Na2O4Pu (Pbam, #55)
functional: r2SCAN
hole mass (along c): 0.96 m_e
hole mass (along a): 29 m_e

S4Sc5Si (I4/m, #87)
functional: r2SCAN
shear modulus: 63.4 GPa
Young's modulus: 156 GPa
Poisson ratio: 0.23
density: 3.46 g/cm³
hydrostatic bulk modulus: 97.8 GPa
universal anisotropy index: 0.60

Pd4Sc (Imma, #74)
functional: r2SCAN
formation energy: -0.65 eV per atom

YNiCu2Ga (Imm2)
functional: r2SCAN
electrons per atom (filled shells, Ga 4s): 1.3
band centre from the Fermi level (filled shells, Ga 4s): -6.78 eV
electrons per atom (filled shells, Ga 4p): 2.6
band centre from the Fermi level (filled shells, Ga 4p): -3.29 eV

RbK2PtO4 (I-4m2)
functional: r2SCAN
mean Bader basin volume (Rb): 23.4 Å³
mean Bader basin volume (K): 19.6 Å³
mean Bader basin volume (Pt): 20.4 Å³
mean Bader basin volume (O): 16.1 Å³

MoNa2O6Re (P21/c, #14)
functional: r²SCAN+U
electron density of states mass: 5.2 m_e
effective density of conduction states at 300 K: 3e+20 per cm³
distance to the next conduction band of its spin: 0.00 eV
hole mass: 1.6 m_e
hole density of states mass: 7.4 m_e
effective density of valence states at 300 K: 5.1e+20 per cm³

Ba2CaNiSr (P4/mmm, #123)
functional: r2SCAN
formation energy: 0.04 eV per atom

BaBi2Pt (Cmmm, #65)
functional: r²SCAN+rVV10
states at the Fermi level per eV per atom of its element (Ba 5d): 0.12
states at the Fermi level per eV per atom of its element (Pt 5d): 0.048
states at the Fermi level per eV per atom of its element (Bi 6s): 0.014
states at the Fermi level per eV per atom of its element (Bi 6p): 0.16

Tl2TbTmS4 (P2/m)
functional: r²SCAN+rVV10
nearest neighbours (Tm–S): 2.71 Å
nearest neighbours (Tb–S): 2.75 Å
nearest neighbours (Tl–S): 3.19 Å

C8H7NO3S (P21/m, #11)
functional: r²SCAN+rVV10
elastic constant (C46): -0.3 GPa

CuInTe3Zr (Pnma, #62)
functional: r²SCAN+rVV10
plasma frequency: 0.25 eV
rms Fermi velocity: 1.85 ×10⁵ m/s
lowest plasma frequency: 0.20 eV
highest plasma frequency: 0.31 eV

C20H12Ag2O4 (C2/c, #15)
functional: r²SCAN+rVV10
electrons per atom (filled shells, Ag 4d): 9.8
band centre from the valence band top (filled shells, Ag 4d): -2.25 eV
electrons per atom (filled shells, H 1s): 0.7
band centre from the valence band top (filled shells, H 1s): -6.19 eV
electrons per atom (filled shells, C 2p): 2.7
band centre from the valence band top (filled shells, C 2p): -5.15 eV

AlCuGaV (Pmmm, #47)
functional: r2SCAN
electrons per atom (filled shells, Ga 4p): 2.5
band centre from the Fermi level (filled shells, Ga 4p): -4.04 eV
electrons per atom (filled shells, Al 3p): 2.3
band centre from the Fermi level (filled shells, Al 3p): -4.24 eV

CrO6ScTa (P42nm, #102)
functional: r²SCAN+U
mean Bader charge (Sc): 2.14 e
mean Bader charge (Cr): 2.13 e
mean Bader charge (Ta): 3.04 e
mean Bader charge (O): -1.22 e

Ag4Ho3Sn4 (Immm, #71)
functional: r2SCAN
interband ε2 (3 eV): 20
interband ε2 (5 eV): 7.2

BiFe2InO6 (R3, #146)
functional: r²SCAN+U
bulk over shear modulus: 2.27
longitudinal sound speed: 5.79 km/s
transverse sound speed: 3.05 km/s
mean sound speed: 3.41 km/s
Debye temperature: 445 K
minimum lattice thermal conductivity: 1.3 W/(m K)

RbMnNpS4 (P21/m)
functional: r²SCAN+rVV10
spin polarisation of current: 100 %

AuFe4Pt5 (P4/mmm, #123)
functional: r2SCAN
log moment slope with log volume: 0.41
hydrostatic bulk modulus: 210 GPa

Cr3S2Se2 (C2/m, #12)
functional: r2SCAN
elastic constant (C44): 46.3 GPa
elastic constant (C55): 45.3 GPa
elastic constant (C66): 23.5 GPa
elastic constant (C15): -10.0 GPa
elastic constant (C25): 4.4 GPa
elastic constant (C35): -2.2 GPa

Si4VW (C2/m, #12)
functional: r2SCAN
unscreened plasma energy of free electrons: 3.87 eV
least unscreened plasma energy over polarisations: 3.01 eV
lowest plasmon: 21.58 eV
sunlight absorbed by an opaque piece: 55 %
daylight through a 10 nm film: 25 %
width of hyperbolic range: 0.00 eV

KPS5Zr (C2/m, #12)
functional: r²SCAN+rVV10
quadrupole coupling size (Zr): 16.4 MHz
highest NQR line (Zr): 4.50 MHz
field gradient Vzz (P): -2.78 ×10²¹ V/m²
field gradient's asymmetry (P): 0.85

Ba2BiMgSe5 (Cmc21)
functional: r²SCAN+rVV10
states at the Fermi level: 0.59 per eV per atom

AlMn (Pmma, #51)
functional: r2SCAN
shear modulus: 82.0 GPa
Young's modulus: 190 GPa
Poisson ratio: 0.16
density: 4.87 g/cm³
hydrostatic bulk modulus: 92.5 GPa
universal anisotropy index: 0.33
measured: AlMn (τ (L1_0), P4/mmm): density 5.2 g/cm³

Er4InRh (F-43m, #216)
functional: r2SCAN
remark: metallic, and in good metals electrons carry most of the heat
bulk over shear modulus: 1.95
longitudinal sound speed: 3.48 km/s
transverse sound speed: 1.92 km/s
mean sound speed: 2.14 km/s
Debye temperature: 217 K
minimum lattice thermal conductivity: 0.47 W/(m K)